Simulation summary

A freestanding 3.03-nm-thick (111)-oriented thin film of cubic AlOs (Pm-3m, no. 221) (35 atomic layers, Al-terminated on both sides, T = 300 K, transport along [10-1]) was studied in PBEsol + non-self-consistent spin-orbit coupling on rescaled r²SCAN geometries (remark: not checked against measurements), where its ballistic conductance per width equals 31.0 G₀/nm, its ballistic conductance per cross-sectional area equals 0.795 ×10¹⁵ S/m², its ratio to the bulk's ballistic conductance per area equals 0.636 and its ratio to the bulk's conductivity (at the same constant relaxation time) equals 0.368.

A freestanding 0.99-nm-thick (010)-oriented thin film of orthorhombic Si2Zr (Cmcm, no. 63) (slab of 6 atomic planes cleaved to leave Si 2.14 Å above the underlying Zr plane on each face, conduction along [100] at 300 K) was studied in RPBE on rescaled r²SCAN geometries (remark: not checked against measurements), where its ballistic conductance per width (Fermi level shifted by -0.2 eV) equals 11.2 G₀/nm, its ballistic conductance per width (Fermi level shifted by -0.1 eV) equals 11.4 G₀/nm, its ballistic conductance per width (Fermi level shifted by +0.1 eV) equals 10.4 G₀/nm and its ballistic conductance per width (Fermi level shifted by +0.2 eV) equals 8.90 G₀/nm.

Within DFT (r2SCAN), a freestanding 0.71-nm-thick (111)-oriented thin film of cubic Au (Fm-3m, no. 225) (3 atomic layers thick, top surface covered by an ordered fluorine overlayer at 6.8 atoms nm⁻², T = 300 K, current ∥ [10-1]) (remark: not checked against measurements) is found to have a ballistic conductance per width of 5.53 G₀/nm, a ballistic conductance per cross-sectional area of 0.600 ×10¹⁵ S/m², a ratio to the bulk's ballistic conductance per area of 0.665, a ratio to the bulk's conductivity (at the same constant relaxation time) of 0.478 and a ratio to the clean film's ballistic conductance (along the same crystal direction) of 0.620.

A freestanding 1.17-nm-thick (001)-oriented thin film of tetragonal MoSi2 (I4/mmm, no. 139) (atomic layers: 9, termination: Si on Mo (both surfaces), as-cut outer layer spacing: 1.29 Å, adsorbate: N (ordered, top surface), coverage: 9.7 atoms/nm², temperature: 300 K, current direction: [010]) was studied in DFT (r2SCAN) (remark: not checked against measurements), where its ballistic conductance per width (Fermi level shifted by -0.2 eV) equals 3.48 G₀/nm, its ballistic conductance per width (Fermi level shifted by -0.1 eV) equals 4.08 G₀/nm, its ballistic conductance per width (Fermi level shifted by +0.1 eV) equals 5.88 G₀/nm and its ballistic conductance per width (Fermi level shifted by +0.2 eV) equals 6.62 G₀/nm.

A free-standing 0.52 nm thick (0001) film of Pd2Al3 (P-3m1) (5 atomic layers, both faces Al-terminated and cut 1.02 Å above the next Pd layer, 300 K, current along [11-20]) was studied in PBEsol on rescaled r²SCAN geometries (remark: not checked against measurements), where its ballistic conductance per width equals 4.66 G₀/nm, its ballistic conductance per cross-sectional area equals 0.701 ×10¹⁵ S/m², its ratio to the bulk's ballistic conductance per area equals 1.26 and its ratio to the bulk's conductivity (at the same constant relaxation time) equals 1.25.

A freestanding 2.96-nm-thick (111)-oriented thin film of cubic Ta (Im-3m, no. 229) (31-atomic-layer film with current flowing along [10-1] at 300 K) was studied in RPBE on rescaled r²SCAN geometries (remark: not checked against measurements; functionals differ widely on its moments), where its ballistic conductance per width equals 30.2 G₀/nm, its ballistic conductance per cross-sectional area equals 0.783 ×10¹⁵ S/m², its ratio to the bulk's ballistic conductance per area equals 0.465 and its ratio to the bulk's conductivity (at the same constant relaxation time) equals 0.240.

A freestanding 1.13-nm-thick (111)-oriented thin film of cubic Pt (Fm-3m, no. 225) (5 atomic layers thick, top surface covered by an ordered nitrogen overlayer at 7.5 atoms nm⁻², T = 300 K, current ∥ [1-21]) was studied in RPBE on rescaled PBEsol geometries (remark: not checked against measurements), where its ballistic conductance per width equals 18.2 G₀/nm, its ballistic conductance per cross-sectional area equals 1.22 ×10¹⁵ S/m², its ratio to the bulk's ballistic conductance per area equals 0.600, its ratio to the bulk's conductivity (at the same constant relaxation time) equals 0.430 and its ratio to the clean film's ballistic conductance (along the same crystal direction) equals 0.697.

Within PBEsol on rescaled r²SCAN geometries, a freestanding 1.84-nm-thick (10-10)-oriented thin film of trigonal Al3Cu2 (P-3m1, no. 164) (16 atomic layers, Al-terminated on both sides, T = 300 K, transport along [1-210]) (remark: not checked against measurements) is found to have a ballistic conductance per width (Fermi level shifted by -0.2 eV) of 14.0 G₀/nm, a ballistic conductance per width (Fermi level shifted by -0.1 eV) of 13.7 G₀/nm, a ballistic conductance per width (Fermi level shifted by +0.1 eV) of 14.7 G₀/nm and a ballistic conductance per width (Fermi level shifted by +0.2 eV) of 14.3 G₀/nm.